Calculated properties

the alpha-CTa₂(112̄0) surface (7.7 Å film) was studied in r2SCAN meta-GGA, where its workfunction equals 3.6 eV. NaTiWO4 in P3m1 was studied in r2SCAN+D3(BJ), where its density of states within about 0.2 eV of the Fermi energy equals 0.328 states/eV per atom, its spin polarisation in the vicinity of the Fermi level equals 44.13 % and its maximum local spin moment equals 0.410 μB.